First-principles data

compound & space group & system & measured & method & calculated min. direct gap [eV] \\
\hline
γ-Ge3N4 & Fd-3m & at a pressure of 5 GPa & - & hybrid DFT (HSE06) & 3.575 \\
cooperite (PtS) & - & -3% (100) biaxial strain & unstrained PtS (P42/mmc): optical gap = 0.8 eV (300 K, direct) & MS-PBEl & 0.695 \\
Pb3ZnSeTe3 & Pm & - & - & r2SCAN+SOC & 0.845 \\
AgZnF3 & Pm-3m & on the lattice of KZnF3 & - & mBJ & 4.668 \\
ordered Mg0.5Cd0.25Zn0.25O & Cm & -0.5% (001) biaxial strain & - & r2SCAN-L & 1.636 \\
WLaBaKO6 & F-43m & - & - & hybrid DFT (HSE06) & 3.991 \\
wolframite-type VInO4 & - & -1.5% (001) biaxial strain & - & DFT (r2SCAN) & 1.969 \\
ordered Cs0.25Rb0.5K0.25H & Cmmm & - & - & DFT (r2SCAN) & 2.988 \\
AlNaSbH & R3m & - & - & B1WC & 2.963 \\
2H-ZnSe & - & - & band gap = 2.83 eV (wurtzite) & hybrid DFT (HSE06) & 2.463 \\
scandium niobium sulfide (ScNbS4) & P2/c & - & - & hybrid DFT (HSE06) & 0.919 \\
beryllium telluride (BeTe) & P4_2/mnm & - & BeTe (F-43m): smallest direct gap = 4.1 eV (298 K) & r2SCAN0 & 3.825 \\
ordered Mg0.75Zn0.25S0.25Te0.75 & R3m & - & - & B1WC & 2.283 \\
In6PSb5 & C222 & [100]–[010] shear strain: +2.25% & - & hybrid DFT (HSE06) & 0.236 \\
aluminum vanadium oxide (AlVO4) & F-43m & - & - & B1WC & 5.145 \\
rubidium gold selenide (RbAuSe) & Cmcm & lattice parameters set to CsAuSe values & - & hybrid DFT (HSE06) & 2.743 \\